First-principles data

PtAl2 in Fm-3m, free-standing 0.94 nm diameter [100] nanowire, 24 atoms per repeat, as Al16Pt8 by RPBE on rescaled r2SCAN geometries (remark: not checked against measurements) => excess energy over the bulk crystal (0 K) 0.623 eV/atom, excess energy per nominal surface area (0 K) 1.34 J/m²
W₂N in I4₁/amd, tetragonal, suspended (001)-oriented film, 0.79 nm in thickness,, 12 atomic layers thick, W surface and N subsurface layers on each side, 0.14 Å apart before relaxation by RPBE on rescaled r2SCAN geometries (remark: not checked against measurements) => excess energy over the bulk crystal (0 K) 0.335 eV/atom, excess energy per nominal surface area (0 K) 1.71 J/m²
OsSi in Pm3̄m, cubic, free-standing wire, 0.44 nm across and running along [111],, 6-atom Os₃Si₃ repeat unit by PBEsol on rescaled r2SCAN geometries (remark: not checked against measurements) => excess energy over the bulk crystal (0 K) 2.065 eV/atom, excess energy per nominal surface area (0 K) 2.85 J/m²
TaAs in I4₁md, tetragonal, suspended (001)-oriented film, 2.93 nm in thickness,, 20-atomic-layer slab, asymmetrically terminated, topmost layer Ta by DFT (r2SCAN) (remark: not checked against measurements; magnetic here, unlike the bulk, perhaps spuriously) => excess energy over the bulk crystal (0 K) 0.163 eV/atom, excess energy per nominal surface area (0 K) 2.21 J/m²
Ti in P63/mmc, free-standing 0.51 nm thick (10-10) film, 4 atomic layers, both faces Ti-terminated and cut 0.85 Å above the next layer by PBEsol on rescaled r2SCAN geometries (remark: not checked against measurements) => excess energy over the bulk crystal (0 K) 0.929 eV/atom, excess energy per nominal surface area (0 K) 2.24 J/m²
Co in Fm3̄m, cubic, free-standing wire, 0.47 nm across and running along [111],, 10 atoms per unit cell by r2SCAN on rescaled PBEsol geometries (remark: not checked against measurements; partly reconstructed from the ideal cut; the density wasn't fully converged) => excess energy over the bulk crystal (0 K) 1.566 eV/atom, excess energy per nominal surface area (0 K) 2.76 J/m²
Ta₂N in P3̄m1, trigonal, suspended (011̄1)-oriented film, 1.87 nm in thickness,, 24 atomic layers thick, Ta surface and N subsurface layers on each side, 0.18 Å apart before relaxation by PBEsol on rescaled r2SCAN geometries (remark: not checked against measurements) => excess energy over the bulk crystal (0 K) 0.188 eV/atom, excess energy per nominal surface area (0 K) 2.13 J/m²
Ru2Si in Pnma, free-standing 0.93 nm diameter [010] nanowire, 21 atoms per repeat, as Ru14Si7 by DFT (r2SCAN) (remark: not checked against measurements; magnetic here, unlike the bulk, perhaps spuriously) => excess energy over the bulk crystal (0 K) 0.953 eV/atom, excess energy per nominal surface area (0 K) 2.73 J/m²